Calculated properties

Within GAM, orthorhombic intermetallic Pd5Ru (Cmmm) is found to have a formation enthalpy of 0.15 eV per atom.
orthorhombic ordered Al0.5In0.5Se (Pmmn) (periodic 2/2 multilayer) was studied in HSE (remark: doubtful), where its conduction-band effective mass equals 0.15 m_e.
Within rev-vdW-DF2, trigonal ordered Ba0.5Sr0.5At2 (P-3m1) (periodic 1/1 multilayer) is found to have a formation enthalpy of -1.71 eV per atom.
monoclinic intermetallic AgPtCu2 (P2/c) (periodic 4/4 multilayer) was studied in PET-OMat-S (machine-learned potential), where its average volume per atom equals 14.4 Å³ per atom.
triclinic Co2NiPdSi4 (cobalt nickel palladium silicide) (P1) (periodic 1/1 multilayer) was studied in PET-OMat-S (machine-learned potential), where its G_Hill equals 64.86 GPa, its Hill-averaged Young's modulus equals 174.8 GPa, its highest phonon frequency at q = 0 for the cell used in the calculation equals 383.3 1/cm, its Poisson's ratio ν_H in the Hill approximation equals 0.348, its speed of sound (longitudinal, polycrystalline) equals 6.335 km s⁻¹ and its S-wave velocity of the polycrystalline material equals 3.062 km s⁻¹.
TiNbBi (P4/nmm) was studied in MS-PBEl (remark: doubtful: the average over energy may be far from the value at the Fermi level itself, and can even change the other way), where its DOS within ~0.4 eV of E_F equals 0.671 states/eV per atom.
orthorhombic ordered BaAg2ZnSi0.5Ge0.5 (Pmm2) (periodic 1/1 multilayer) was studied in r²SCAN, where its crystallographic density D_x equals 6.807 g/cc, its ⟨d_NN⟩ equals 2.800 angstrom, its unit-cell edge length a equals 4.558 angstrom, its b equals 4.642 angstrom, its c-axis length equals 10.81 angstrom and its mean nearest-neighbour (NN) distance of silicon for a coordination number of 4 equals 2.654 angstrom.
Within PET-OMat-S (machine-learned potential), tetragonal intermetallic PtMn4 (I4/m) (remark: not the ground state) is found to have an average volume per atom of 12.8 Å³ per atom.
hexagonal Ag2B (silver boride) (P6_3/mmc) was studied in LDA, where its formation enthalpy equals 0.70 eV per atom.
monoclinic intermetallic NbMoIr2Co4 (Pm) (periodic 1/1 multilayer) was studied in GGA-PBEsol, where its DOS within ~0.4 eV of E_F equals 0.866 states/eV per atom.
orthorhombic LaDyCo4B2C2 (Amm2) (periodic 1/1 multilayer) was studied in SevenNet-l3i5 (machine-learned potential) (remark: not the ground state), where its compression modulus equals 158 GPa.
tetragonal intermetallic Pd2Pt2CoNi (P4mm) (periodic 1/1 multilayer) was studied in r²SCAN, where its net spin moment equals 0.74 μ_B/atom.
Within LDA, trigonal HfVTe4 (hafnium vanadium telluride) (P-3m1) (periodic 1/1 multilayer) is found to have a compression modulus of 44 GPa.
Within GGA-PBEsol, orthorhombic intermetallic MnFePtNi3 (Pmmm) (periodic 2/2 multilayer) is found to have a mean nearest-neighbour (NN) distance of manganese for a coordination number of 12 of 2.546 angstrom.
Within LDA, tetragonal intermetallic Ti4Ag (I4/mmm) is found to have a DOS within ~0.4 eV of E_F of 1.225 states/eV per atom.
orthorhombic intermetallic HfZr2Rh3 (Immm) was studied in PET-MAD-S 1.6 (machine-learned potential), where its G_Hill equals 50.53 GPa, its Hill-averaged Young's modulus equals 137.6 GPa, its Poisson's ratio ν_H in the Hill approximation equals 0.362, its speed of sound (longitudinal, polycrystalline) equals 4.755 km s⁻¹, its S-wave velocity of the polycrystalline material equals 2.213 km s⁻¹ and its θ_D from the mean sound velocity equals 283.3 K.